Ge_In near the a-HfO2/a-In3GaZn2O8 interface, 0.7 Å deep in the a-In3GaZn2O8 layer measured from interface 2, bonded to 6 O
functional: HSE
remark: one site in one model
net spin polarization N↑ − N↓ in charge state 0: 1 μB
shortest bond length of the Ge atom, to O, charge state 0: 1.829 Å
partial charge of the germanium atom from intrinsic atomic orbitals, charge state 0: 1.17 e
highest Hirshfeld atomic spin density, on Ge, q = 0: 0.42 μB

Si vacancy near the interface of a HfO2/SiO2 stack on Si(110), 2.8 Å into the silicon beneath its SiO2-covered top (110) surface (interface 1), position bonded to 4 Si
functional: HSE
remark: one site in one model
net spin polarization N↑ − N↓ in charge state +1: 1 μB
shortest Si-Si distance across the vacancy in charge state +1: 2.63 Å
highest Hirshfeld atomic spin density, on Si, q = +1: 0.41 μB